Calculated properties

TiP2S6(110)/TiO2(110) (P4_2/mnm) junction / r2SCAN+rVV10 / W_sep 0.0934 J m⁻² / closest atomic contact across the interface 1.62 Å / interfacial dipole energy 0.134 eV
HfSiO4(110)/PrNbO4(010) junction / r2SCAN+rVV10 / W_sep 1.22 J m⁻² / closest atomic contact across the interface 2.05 Å / interfacial dipole energy 1.32 eV